When AuPt₄Ca (F4̄3m) is calculated with DFT (r2SCAN), the bulk modulus B is 168 GPa.
We ran DFT (r2SCAN) on HfCrN₂ (I4₁/amd) and found that its bulk modulus B is 237 GPa.